| Crystal | Symmetry | Theory | Maximum local moment m_max [Bohr magnetons] | μ0M [T] | Energy change from FM to the most stable non-FM ordering [meV per magnetic atom] |
|---|---|---|---|---|---|
| trigonal BaMnO2 | P3_121, trigonal | DFT (PBE) | 3.32 | 0.00 | -263 |